Calculated properties

- Pt3Cu2Al10 (space group C2/m), neutral antisite Al on the Pt sublattice (Al_Pt) (site 1 of 2), 45-atom supercell, referenced to the pure elements: MACE-MPA-0 (machine-learned potential) E_form 2.9 eV
- Ru6Al5P (space group Immm), neutral Ru vacancy (next to 7 Al, 1 P and 6 Ru), 24-atom cell, from the pure elements: optB88-vdW (remark: doubtful: it includes the strain energy of another functional's geometry) E_form 1.4 eV
- CaWO4 (space group P2/c), neutral O vacancy (V_O) (4-fold site), 24-atom supercell, referenced to the pure elements: r²SCAN E_form 5.5 eV
- In5Ga3TeSe7 (space group Pm), neutral Ga-on-Se antisite (site 4 of 7), 32-atom cell, from the pure elements: r2SCAN+D3(BJ) E_form 3.3 eV
- Ba3InS4Cl (space group I4/mcm), neutral interstitial O (O_i), 36-atom supercell, referenced to the pure elements: GGA-PBEsol E_form -1.0 eV
- YNi5B2 (space group Immm), neutral B vacancy (V_B), 32-atom supercell, referenced to the pure elements: GGA-PBEsol E_form 2.0 eV
- YPt2Al3 (space group P-3m1), neutral interstitial N (N_i), 54-atom supercell, referenced to the pure elements: HSE (remark: doubtful: it includes the strain energy of another functional's geometry) E_form -1.1 eV
- alpha-Y2NCl3, neutral Cl vacancy (V_Cl) (3-fold site), 24-atom supercell, referenced to the pure elements: r2SCAN+rVV10 E_form 4.8 eV
- La2Y3LuO9 (space group P3m1), neutral interstitial H (H_i), 45-atom supercell, referenced to the pure elements: r2SCAN+D3(BJ)-ATM (remark: doubtful: it includes the strain energy of another functional's geometry) E_form 2.2 eV
- CsGaBr4 (space group Pnma), neutral Cs vacancy (V_Cs), 24-atom supercell, referenced to the pure elements: LDA (remark: doubtful: it includes the strain energy of another functional's geometry) E_form 5.4 eV
- Ru5Rh (space group C2/m), neutral Rh vacancy (V_Rh), supercell size: 36 atoms, chemical potential limit: Rh-rich: PET-OMat-S (machine-learned potential) E_form 2.5 eV
- WMo2SnS8 (space group P-6m2), neutral antisite S on the Mo sublattice (S_Mo), 48-atom supercell, referenced to the pure elements: rVV10 E_form 5.6 eV
- InAl3As3Sb (space group P1), neutral Al vacancy (V_Al) (next to 3 As and 1 Sb), 32-atom supercell, referenced to the pure elements: r2SCAN+rVV10 E_form 4.0 eV
- SiTe2 (space group C2/c), neutral interstitial Li (Li_i), supercell size: 36 atoms, chemical potential limit: Te-rich: OFR2 (remark: doubtful: it includes the strain energy of another functional's geometry) E_form -1.3 eV
- Hf3TaNi2 (space group Fmm2), neutral Ni-on-Hf antisite (next to 7 Hf, 4 Ni and 4 Ta), 36-atom cell, from the pure elements: GGA-PBEsol E_form 0.2 eV
- Rb2H2SeO2Cl4 (space group Cmc2_1), neutral interstitial H (H_i), 44-atom supercell, referenced to the pure elements: LDA (remark: doubtful: it includes the strain energy of another functional's geometry) E_form -0.2 eV
- Ag3Zn4Al4 (space group P-1), neutral Zn-on-Al antisite (next to 4 Ag, 3 Al and 5 Zn), 33-atom cell, from the pure elements: SevenNet-0 (machine-learned potential) E_form 0.0 eV
- In7P4As2Sb (space group Cm), neutral In vacancy (V_In) (site 6 of 7), 42-atom supercell, referenced to the pure elements: SCAN+rVV10 (remark: doubtful: it includes the strain energy of another functional's geometry) E_form 4.3 eV
- Co2Al2Ge (space group P-3m1), neutral antisite Ge on the Al sublattice (Ge_Al), 30-atom supercell, referenced to the pure elements: r²SCAN E_form 0.3 eV
- Pt5TlAs (space group P4/mmm), neutral As vacancy, 28-atom cell, from the pure elements: r²SCAN E_form 3.0 eV
- Ta2BP (space group P6_3/mmc), neutral P vacancy (V_P), 32-atom supercell, referenced to the pure elements: HSE (remark: doubtful: it includes the strain energy of another functional's geometry) E_form 3.9 eV
- C3Se2Cl4 (space group P2_1/m), neutral Se vacancy (V_Se), 36-atom supercell, referenced to the pure elements: LDA (remark: doubtful: it includes the strain energy of another functional's geometry) E_form 1.8 eV
- Ga4N3P (space group I-42m), neutral P-on-N antisite (site 2 of 2), 32-atom cell, from the pure elements: SevenNet-0 (machine-learned potential) E_form 1.1 eV
- Mn2Ni3Ge (space group R-3m), neutral Ge vacancy (V_Ge), 24-atom supercell, referenced to the pure elements: r²SCAN E_form 2.5 eV
- Zr2TiNb3N6 (space group P3m1), neutral Zr vacancy (V_Zr) (site 2 of 2), 48-atom supercell, referenced to the pure elements: HSE (remark: doubtful: it includes the strain energy of another functional's geometry) E_form 3.3 eV
- ScHf2Al9 (space group P4/mmm), neutral B interstitial, 24-atom cell, from the pure elements: r²SCAN E_form 1.4 eV
- ordered AlP0.875As0.125 (space group Amm2), neutral Al vacancy (V_Al) (site 5 of 6), 32-atom supercell, referenced to the pure elements: r2SCAN+D3(BJ) (remark: doubtful: the cell, or its vacuum, may be too small for this result) E_form 4.8 eV
- Si6C5Ge (space group C222), neutral antisite Si on the Ge sublattice (Si_Ge), 48-atom supercell, referenced to the pure elements: r2SCAN+D3(BJ) E_form -0.3 eV
- LuCu2O4 (space group I4_1/a), neutral antisite Cu on the Lu sublattice (Cu_Lu), 28-atom supercell, referenced to the pure elements: AM05 (remark: doubtful: it includes the strain energy of another functional's geometry) E_form 9.0 eV
- FePt2Ni (space group P4/mmm), neutral Fe-on-Pt antisite, 32-atom cell, from the pure elements: GGA-PBEsol E_form 0.3 eV
- Ga7As5Sb2 (space group P1), neutral antisite Ga on the Sb sublattice (Ga_Sb) (site 1 of 2), 28-atom supercell, referenced to the pure elements: TM (remark: doubtful: it includes the strain energy of another functional's geometry) E_form 1.3 eV
- Ag7Cu2 (space group C2/m), neutral antisite Cu on the Ag sublattice (Cu_Ag) (site 2 of 4), supercell size: 27 atoms, chemical potential limit: Cu-rich: r²SCAN E_form 0.3 eV